Computed values

With WC, we obtain for a two-dimensional (2D) nanosheet of TiSnS₂Se₂ a calculated band gap Eg of 0.00 eV.

Calculations on the monoclinic Sc₂TiSiO₇ (010) surface (No. 8) (4.3 Å film) with WC yield a CBM depth below vacuum of 2.12 eV.